Simulation summary

[ωB97M-V without VV10//ωB97X-D3(BJ)] gaseous NiCp, name: (cyclopentadienyl)nickel: molecular dipole moment = 2.42 D
[r²SCAN] a-InGaZnO4 cooled at a rate of 270 × 10¹² K/s, O atom (bonded to 1 In and 2 Ga; 3.84 Å from the defect) at an O vacancy holding one H (charge +1; as H on metal; the missing O was bonded to 1 In and 3 Zn; nearest metals Zn at 1.9 Å, Zn at 1.9 Å, Zn at 2.3 Å, In at 2.4 Å and Ga at 3.6 Å) (remark: not checked against measurements; a learned potential made the glass; without the cell's charged background, about 0.2 eV higher per unit of positive charge; with the core hole its sign may differ): O 1s binding energy shift without final-state effects, relative to the O average in the defect-free film = 0.24 eV, initial-state O 1s core-level binding energy shift relative to the same atom in the defect-free structure = 0.09 eV
[HSE06 on r2SCAN geometries] Ge-substituted In2O3 (Ia-3, 6.25% of the In sublattice, dopant concentration 1.9×10²¹ cm⁻³), periodically repeated neutral dopants, site with 6 O neighbors and point symmetry -3, r2SCAN lattice constants of the pristine host, no SOC (remark: this method missed its lab check; another form is close in energy, and other methods may prefer it): Fermi level position above the VBM = 4.055 eV, energy upshift ΔE of the fundamental absorption edge = 1.494 eV, electron optical mass = 0.429 m_0, unscreened plasma frequency = 2.48 eV
[r²SCAN] a-GaZnO (Ga:Zn = 1:5), Zn atom (bonded to 4 O; 2.58 Å from the defect) at interstitial H (charge +1; as a hydroxyl; nearest metals Zn at 2.4 Å, Zn at 2.6 Å, Zn at 2.6 Å, Zn at 2.6 Å and Zn at 2.7 Å) (remark: not checked against measurements; a learned potential made the glass; without the cell's charged background, about 0.2 eV higher per unit of positive charge; with the core hole its sign may differ): Zn 1s binding energy shift without final-state effects, relative to the Zn average in the defect-free film = 0.10 eV, initial-state Zn 1s core-level binding energy shift relative to the same atom in the defect-free structure = 0.39 eV
[ωB97X-D3(BJ)] intermediate of the gas-phase ligand exchange NbCl5 + Al(N(CH3)2)3 → Nb(N(CH3)2)Cl4 + Al(N(CH3)2)2Cl, singlet, with both the reactant and the product bonds: Al-Cl bond distance (bond that forms during the reaction) = 2.26 Å, Mayer bond order (MBO) of the Al–Cl bond created during the reaction = 0.64
[LAK + Landauer transport] (110) twin boundary in MnP-type NiSi with interstitial boron, GB solute coverage = 2.94 atoms nm⁻² (remark: the same calculation in r2SCAN missed its lab check on pure metals' clean boundaries; may not be converged): segregation-induced change in GB specific resistance = -0.090 fΩ m², areal resistance = 1.09 fΩ m², average probability of electron reflection = 39.6 %, G/A (Landauer) = 0.3622 ×10¹⁵ S/m²
[PBEsol + Kubo-Greenwood] orthorhombic titanium disilicide (space group Fddd, #70), random distribution of B on the Si sublattice, 6.2 defects per 100 lattice sites, i.e. 9% of the Si sublattice, static lattice, directionally averaged (remark: not checked against measurements): residual electrical resistivity = 19.1 μΩ cm, ρ_res/c (c = defect concentration) = 3.1 μΩ cm per % of sites
[RPBE at r2SCAN's lattice] zinc-blende SiGe (space group F-43m), B on Ge's site next to interstitial H, an ordered alloy, charge 0, C3v symmetry: d(H–B) at the defect (64-atom host supercell, 1 k-point) = 1.334 Å
[transition-state theory on rev-vdW-DF2//r2SCAN+rVV10] bare Ru(0001), MoO2Cl2 adsorbed on a full inhibitor layer of bis(dimethylamino)dimethylsilane (bound by SiMe2(NMe2)2 → SiC6H17N2* + ½ H2; 1.9 per nm²), less one molecule per cell,, 1.57 nm² cell (remark: not checked against measurements; with estimated vibrations): kB T² d ln k_des/dT for molecular desorption at 400 °C = 2.95 eV, log10 of the molecular desorption rate constant in s⁻¹ at 250 °C = -11.0, log10 of the molecular desorption rate constant in s⁻¹ at 400 °C = -4.7, log10 of the molecular desorption rate constant in s⁻¹ at 550 °C = -0.7
[r2SCAN+rVV10] cubic zinc-blende GaN with 33.3% of the cations substituted by Er, 0 GPa, Ga32Er16N48 quasirandom supercell, single configuration: mean Bader net atomic charge on gallium = 1.60 e, mean Bader net atomic charge on erbium = 1.89 e, mean Bader net atomic charge on nitrogen = -1.70 e
[r2SCAN+rVV10] a free-standing (11-20) film of 10 cation layers cut from wurtzite (P63mc) AlN, at +2% biaxial strain, bare (remark: not checked against measurements): distance between cation planes 1 and 2, counting inward from the surface (average of top and bottom faces) = 1.277 Å, distance between cation planes 2 and 3, counting inward from the surface (average of top and bottom faces) = 1.602 Å, distance between cation planes 3 and 4, counting inward from the surface (average of top and bottom faces) = 1.518 Å, distance between cation planes 4 and 5, counting inward from the surface (average of top and bottom faces) = 1.540 Å, distance between cation planes 5 and 6, counting inward from the surface (average of top and bottom faces) = 1.531 Å
[transition-state theory on rev-vdW-DF2//r2SCAN+rVV10] Si(100)-(2×1), with one H on each dimer atom, reaction Si-H* + MoCl5 → Si-Cl* + MoHCl4 at a full inhibitor layer of butylphosphonic acid (bound by BuPO3H2 + H* → PC4H10O3* + H2; 5.1 per nm²), 1.18 nm² cell, gas at 10 Pa (remark: not checked against measurements; a surface atom is drawn up, over an unknown barrier; from a constrained structure, not a true saddle; other bonds change too; with estimated vibrations): log10 of the rate constant from the adsorbed state in s⁻¹ at 400 °C = -9.5
[r²SCAN] a-InGaO (In:Ga = 1:5), Ga atom (bonded to 5 O; 3.75 Å from the defect) at interstitial H (charge -1; as a hydroxyl; nearest metals Ga at 2.5 Å, Ga at 2.5 Å, Ga at 2.7 Å, Ga at 3.0 Å and Ga at 3.1 Å) (remark: not checked against measurements; a learned potential made the glass; metals trap two of the electrons, and in HSE06 such forms are almost never as stable as charge +1; includes a lasting rearrangement of the glass; without the cell's charged background, about 0.2 eV higher per unit of positive charge; with the core hole its sign may differ): Ga 1s binding energy shift without final-state effects, relative to the Ga average in the defect-free film = -0.21 eV, initial-state Ga 1s core-level binding energy shift relative to the same atom in the defect-free structure = -0.34 eV
[PBEsol on rescaled r2SCAN geometries] hexagonal osmium (space group P63/mmc, #194), freestanding NW (wire axis ∥ [2-1-10], D = 1.53 nm), periodic cell of 36 atoms, current parallel to the wire, at 300 K (remark: not checked against measurements): ballistic conductance Gb = 34.8 G₀, ballistic Landauer conductance per cross-sectional area G/A = 1.47 ×10¹⁵ S/m², area-normalized ballistic conductance relative to bulk = 1.24, fraction of bulk conductivity at the same constant scattering time = 0.835
[BEEF-vdW + harmonic transition-state theory on rescaled rev-vdW-DF2 geometries and vibrations] Cl diffusion into the Al-terminated RuAl(100) surface, starting at the energetically preferred surface site and ending at the preferred site in the first 2.15 Å below the surface, 1.4 Cl atoms/nm² (remark: not checked against measurements; a lower route may have been missed; the saddle leads to a state with a displaced host atom): rate constant at 200 °C expressed as log₁₀(k/s⁻¹) = -71.6, rate constant at 300 °C expressed as log₁₀(k/s⁻¹) = -57.1, rate constant at 400 °C expressed as log₁₀(k/s⁻¹) = -47.0
[r2SCAN+rVV10] MeSO3H adsorbed on TiN(111), with a full layer of O in the places of the next N, and H on one O in three, undissociated, 1.08 molecules/nm² (remark: an idealized termination; at best metastable, as a reacted form is lower in r2SCAN+rVV10): shortest hydrogen-to-acceptor distance, O-H···O, with the H from the adsorbate = 1.47 Å, largest change in O-H bond length on adsorption = 0.072 Å, largest change in S-O bond length on adsorption = -0.046 Å
[rev-vdW-DF2] the reaction Sc(Cp)* + H* → Sc* + CpH* on Sc/Si-terminated ScSi(010) (axes c < a < b) (remark: this method puts whole depositions too far uphill; the program warned about an electronic state): ΔE of reaction with adsorbates at infinite separation = 1.80 eV
[ωB97M-V//PBE0-D3(BJ)] the gas-phase reaction Zr(vinyl)(OMe)3 → ZrH(OMe)3 + C2H2 (remark: not checked against measurements): ΔH^‡(298 K), single step = 189.8 kJ/mol, ΔG‡ (298 K, 1 bar), one step = 191 kJ/mol, ΔG‡ (500 K, 1 bar), one step = 191 kJ/mol, ΔG‡ (700 K, 1 bar), one step = 191 kJ/mol
[ωB97M-V//ωB97X-D3(BJ)] dissociative electron attachment to gas-phase SiF(SH) producing SiF⁻ and SH (remark: not checked against measurements): thermodynamic threshold energy at 0 K = 3.06 eV
[scalar-relativistic PBE0] single gas-phase pair of neutral He and Mg atoms, lowest-energy electronic solution found, vs. two non-interacting atoms (remark: not checked against measurements): interatomic potential at 2 Å = 0.682 eV, interatomic potential at 2.2 Å = 0.450 eV, interatomic potential at 2.4 Å = 0.292 eV, interatomic potential at 2.6 Å = 0.184 eV, interatomic potential at 2.8 Å = 0.113 eV, interatomic potential at 3 Å = 0.067 eV
[GGA-PBEsol] hydroxylated m-HfO2(-111) surface (coverages in nm⁻²: terminal OH 2.3, bridging OH 2.3, H2O 2.3), band of the O-H stretch of hydrogen-bonded OH bonded to two Hf (3 modes per cell), A_cell = 1.3 nm² (remark: not checked against measurements): IR intensity per cell from the dynamic dipole normal to the surface = 46 km/mol
[r2SCAN-D4//ωB97X-D3(BJ)] gas-phase electron-impact dissociative ionization Si(CF3)4 + e⁻ → CF3⁺ + Si(CF3)3 + 2e⁻ (remark: not checked against measurements): thermodynamic threshold energy at 0 K = 12.37 eV
[r2SCAN+rVV10] sp²-bonded amorphous phase of BN, one Ar atom, static, min.-energy site, 1 cell, d(center–nearest atom) = 2.85 Å in pristine glass, min. contact d(Ar···B) = 3.09 Å (remark: the glass is a bond-switching model; bonds of the glass change; counted from a lower form of the glass): q_Bader(Ar) = -0.01 e, maximum atomic displacement of the glass = 1.96 Å, strain energy of the glass network = 0.02 eV
[transition-state theory on r2SCAN+rVV10] clean copper (111) surface, tetrakis(dimethylamido)hafnium adsorbed on a full inhibitor layer of benzotriazole (bound by benzotriazole → C6H4N3* + ½ H2; 4.7 per nm²), less one molecule per cell,, 1.48 nm² supercell, gas pressure 10 Pa (remark: not checked against measurements; with estimated vibrations): log10 of the equilibrium fractional coverage by the intact molecule at 250 °C, ignoring reactions = -9.8